Simulation summary

Ga2BN3 [Amm2] | PET-MAD-S 1.6 (machine-learned potential) (remark: doubtful: it includes the strain energy of another functional's geometry) | energy relative to the composition-weighted average of BN and GaN in their P-6m2 forms 83.44 meV per atom